Simulation summary

[PET-OMat-S (machine-learned potential)] CsCd₂ (Imma): heat of formation = -0.07 eV/atom
[SevenNet-0 (machine-learned potential)] TaV₄CN₄ (P3m1): heat of formation = -0.84 eV/atom
[GGA-PBEsol] HfPt₂Ge₃ (Pm): heat of formation = -0.35 eV/atom
[SCAN+rVV10] Nb3AlCN (P-3m1): near-Fermi-level density of states (DOS, window half-width ≈ 0.4 eV) = 0.414 states/eV per atom